First-principles data

## LuScSe2 (R-3m)
GGA-PBEsol results
bulk elastic modulus: 91 GPa

## ordered AlAs0.2Sb0.8 (I-4m2)
GGA-PBEsol results
bulk elastic modulus: 57 GPa

## Pd3PtSn4 (Pm)
MACE-MPA-0 (machine-learned potential) results
bulk elastic modulus: 81 GPa

## In4AlN5 (Imm2)
PET-MAD-S 1.6 (machine-learned potential) results
bulk elastic modulus: 149 GPa

## HfPtAgCu (I-4m2)
GGA-PBEsol results
bulk elastic modulus: 178 GPa

## NbMoSeTe3 (P3m1)
rVV10 results
bulk elastic modulus: 39 GPa

## SnPtS4 (Imma)
GGA-PBEsol results
bulk elastic modulus: 45 GPa

## K2PtCl6-type Rb2WCl6
GGA-PBEsol results
bulk elastic modulus: 15 GPa

## IrBiTe (P213)
PET-OMAD-S (machine-learned potential) results
bulk elastic modulus: 115 GPa

## In3B2P3As2 (Imm2)
MACE-MPA-0 (machine-learned potential) results
bulk elastic modulus: 72 GPa

## CsNa2BiBr6 (R3)
PET-MAD-S 1.6 (machine-learned potential) results
bulk elastic modulus: 14 GPa

## TiW5Si4 (P4/mmm)
MACE-MPA-0 (machine-learned potential) results
bulk elastic modulus: 262 GPa

## Zn3Al2S5Se (R3)
MACE-MPA-0 (machine-learned potential) results
bulk elastic modulus: 50 GPa

## MgZn2S2Se (I-4m2)
GGA-PBEsol results
bulk elastic modulus: 67 GPa

## CoAgTe4 (P2/m)
BEEF-vdW results
bulk elastic modulus: 34 GPa

## Pd5Cd (Cmmm)
GGA-PBEsol results
bulk elastic modulus: 180 GPa

## ordered Mg0.5Cd0.5O (I-42d)
GGA-PBEsol results
bulk elastic modulus: 112 GPa

## Cs3TeO4Cl (P-43m)
GGA-PBEsol results
bulk elastic modulus: 18 GPa

## Hf2TaNbGe2 (P-4m2)
HSE results
bulk elastic modulus: 168 GPa

## LaHfNi2Ge2 (P-3m1)
MACE-MPA-0 (machine-learned potential) results
bulk elastic modulus: 109 GPa

## BaAuGa3 (I4mm)
HSE results
bulk elastic modulus: 59 GPa

## Cd6SnO8 (Fm-3m)
GGA-PBEsol results
bulk elastic modulus: 127 GPa

## barium fluorotitanate (BaTiF6) (Fm-3m)
GGA-PBEsol results
bulk elastic modulus: 45 GPa

## Cs3Cd2Cl7 (I4/mmm)
SevenNet-0 (machine-learned potential) results
bulk elastic modulus: 23 GPa